DFT results

| Formula | Symmetry | Case | Method | Resistivity–mean free path product for transport along a, constant-λ approximation [×10⁻¹⁶ Ω m²] | (ρ₀λ)_b, constant mean free path [×10⁻¹⁶ Ω m²] | ρ₀λ product along c (constant mean free path approximation) [×10⁻¹⁶ Ω m²] | Resistivity-mean free path product ρλ in the constant-λ approximation (from the orientationally averaged conductivity) [×10⁻¹⁶ Ω m²] |
|---|---|---|---|---|---|---|---|
| Ge4La3Rh4 | No. 71 | relaxed using the r2SCAN functional, a the shortest axis and c the longest | HSE06 | 17.4 | 21.4 | 48.5 | 24.0 |